rVV10 gives KHgCl3 (Pm-3m) (remark: doubtful: it includes the strain energy of another functional's geometry) a formation energy from the elements of -1.24 eV per atom. Experiment gives KHgCl3 (phase not stated) a formation enthalpy of -671.1 kJ/mol, or -1.391 eV/atom.
hybrid DFT (HSE06) predicts that Ge3Si3N8 (R3) has a calculated minimum vertical band gap of 4.353 eV.